{"formula": "Ga8Ge", "sg": "C2/m", "case": "tin dopant on a gallium site (Sn_Ga) (next to 8 Ga and 1 Ge), substitution level 1/24", "xc": "BEEF-vdW", "density of states within about 0.4 eV of the Fermi level [states/eV per atom]": 0.425}
{"formula": "AuRbCsP", "sg": "Ama2", "case": "neutral native cesium interstitial (Cs_i), 32-atom supercell, elemental reference states", "xc": "PBEsol", "remark": "doubtful", "formation energy [eV]": 1.98}
{"formula": "Ru3V", "sg": "P63/mmc", "xc": "r2SCAN+SOC", "volume [Å³ per atom]": 13.4}
{"formula": "Hf2S3Se", "sg": "Pm", "case": "sheet, 2 layers", "xc": "optB88-vdW", "hole mass (harmonic mean over directions) [m_e]": 0.238}